First-principles data

Crystal	Symmetry	Functional	Magnetization M [μB per atom]
Ti$_3$MoN$_4$	P6$_3$/mmc	DFT (r2SCAN)	0.0
Tl$_2$Pd$_3$Se$_4$	P2$_1$/c	hybrid DFT (HSE06)	0.0